Calculated properties

| Formula | Space group | Case | Theory | Remark | Result |
|---|---|---|---|---|---|
| Pnma Ni3B (011) contact to F-43m ZnS (110) | - | - | r²SCAN+rVV10 with HSE06 band edges | this method failed a lab check: a barrier's change between two metals on one substrate | electron injection barrier 1.55 eV; hole injection barrier 1.86 eV |
| F-43m InSb (111)A with a P6_3/mcm Nb5N6 (0001) overlayer | - | - | r²SCAN+rVV10 | this method failed a lab check: work of separation | ideal work of separation (W_sep) 1.46 J/m2 |
| Ir3ZnGa2 | No. 123 | - | PBEsol | - | calculated density 15.93 g/cc; decomposition energy (negative if stable) 6 meV atom⁻¹; N(EF) 0.19 per eV per atom |
| Mo5B6 | No. 65 | (131) slab | r²SCAN | - | E_surf 2.21 J/m2 |
| P4mm BaTiO3 (100) with a Fm-3m SrO (100) overlayer | - | - | r²SCAN+rVV10 | - | ideal work of separation (W_sep) 1.16 J/m2; shortest interatomic distance across the interface 1.88 Å; interface dipole potential -2.61 eV |
| R-3c Al2O3 (0001) with a R-3m PtCoO2 (0001) overlayer | - | - | r²SCAN+rVV10 | this method failed a lab check: work of separation | ideal work of separation (W_sep) 2.26 J/m2 |
| WC-type VN | P-6m2 | partner: Zn(0001), face: (1 0 1) | r²SCAN+rVV10 | - | r2SCAN+rVV10 work of adhesion Wad with Zn(0001) 2.56 J/m2 |
| Ti3SiC2 on GaP (110) | - | - | r²SCAN with HSE06 band edges | this method failed a lab check: a barrier's change between two contacts on one III–V crystal; this method failed a lab check: a barrier's change between two nitrides or other such compounds on Si or Ge | electron injection barrier 0.948 eV; hole injection barrier 1.29 eV |
| infinite-layer SrCuO2 | - | - | r²SCAN | - | shear elastic modulus 74 GPa; modulus of elasticity in tension 185 GPa |
| P4_2/mnm SnO2 (100) with a P3_121 BeF2 (01-11) overlayer, lattice match 2 | - | - | r²SCAN+rVV10 | - | ideal work of separation (W_sep) 1.34 J/m2; shortest interatomic distance across the interface 1.60 Å; interface dipole potential 2.56 eV |
| R3m MoS2 (0001) with a P6_3mc ZnO (0001)B overlayer, lattice match 2 | - | - | r²SCAN+rVV10 | - | ideal work of separation (W_sep) 0.666 J/m2; shortest interatomic distance across the interface 2.26 Å; interface dipole potential 0.243 eV |
| BaCdAsF | No. 129 | - | HSE06 | - | calculated direct band gap 1.65 eV; calculated SOC-corrected band gap 1.54 eV |
| Fm-3m Pt (100) contact to Fm-3m CsF (100) | - | - | r²SCAN+rVV10 with HSE06 band edges | this method failed a lab check: a barrier's change between two metals on one substrate | electron injection barrier 3.38 eV; hole injection barrier 3.96 eV |
| Os3Hf–Al2O3 interface | - | - | r²SCAN with HSE06 band edges | a learned potential made the glass; doubtful | hole injection barrier 4.36 eV |
| R-3c AlF3 (01-12) with a P-31m Li2ZrF6 (10-10) overlayer | - | - | r²SCAN+rVV10 | - | ideal work of separation (W_sep) 0.834 J/m2; shortest interatomic distance across the interface 1.85 Å; interface dipole potential -3.01 eV |
| R-3 CaPtF6 (11-20) with an I4/mmm PbF4 (001) overlayer | - | - | r²SCAN+rVV10 | - | ideal work of separation (W_sep) 0.514 J/m2; shortest interatomic distance across the interface 2.23 Å; interface dipole potential 0.600 eV |
| In3ClF2 | R3 | - | r²SCAN+rVV10 | - | B0 18 GPa |
| P63/mmc InSe(0001) on P-421m BaTe3(100) | - | - | r²SCAN+rVV10 | - | ideal work of separation (W_sep) 0.165 J/m2; shortest interatomic distance across the interface 3.43 Å; interface dipole potential -0.00185 eV |
| Fm-3m MgS (100)/P4_2/nmc HfO2 (101) junction, lattice match 4 | - | - | r²SCAN+rVV10 with HSE06 band edges | - | valence band step from HfO2 to MgS 1.97 eV; conduction band step from HfO2 to MgS -0.502 eV |
| Pmc2_1 AlGaN2 (100) [wurtzite (11-20)] with a P4_2/mnm MoO2 (101) overlayer | - | - | r²SCAN+rVV10 | this method failed a lab check: work of separation | ideal work of separation (W_sep) 2.92 J/m2 |
| BLaO3 on a GaN substrate | - | - | r²SCAN with hybrid band edges | a learned potential made the glass | valence band offset (hole barrier) 1.21 eV |
| Fm-3m CaS (100) with a Fm-3m NaF (100) overlayer | - | - | r²SCAN+rVV10 | - | ideal work of separation (W_sep) 0.364 J/m2; shortest interatomic distance across the interface 2.53 Å; interface dipole potential -1.23 eV |
| HfN (100)/MoSSe monolayer (Se side down) | - | - | r²SCAN+rVV10 with HSE06 band edges | this method failed a lab check: a barrier's change between two contacts, against spectra | electron injection barrier 0.385 eV; hole injection barrier 1.56 eV |
| HfSSe/HfSeS van der Waals heterostructure | - | - | HSE06 with r²SCAN's spin-orbit shift | - | calculated Eg(HfSeS) 1.41 eV; calculated Eg(HfSSe) 1.41 eV |